Simulation summary

Crystal; Symmetry; Case; Functional; Theoretical band gap [eV]; experimental value
perovskite F₃KMg; -; -; PBEsol; 7.13; -
zinc-blende BP; F-43m; (110) surface, 11.3 Å film; SCAN; 0.54; bulk BP (adamantine, F-43m): band gap = 2.0 eV (300 K)
PtSiTi; #216; -; TASK; 1.19; -
Nb₂O₅; #59; (010) face, 6.4 Å film; HSE06@PBE; 3.84; Nb2O5 (phase not stated): band gap = 3.4 eV (n-type)